Computed values

compound  space group  system  method  remark  result
ZrCu2Ga  P63/mmc  -  r2SCAN  -  lattice parameter a 4.165 Å; cell length c 8.051 Å
Zr-Pt-Al compound ZrPtAl  P6̄2c  neutral point defect Xeᵢ, supercell of 36 atoms  HISS  doubtful: the average over energy may be far from the value at the Fermi level itself, and can even change the other way  electronic DOS in a window of about ±0.4 eV centered on the Fermi energy 0.225 states/eV per atom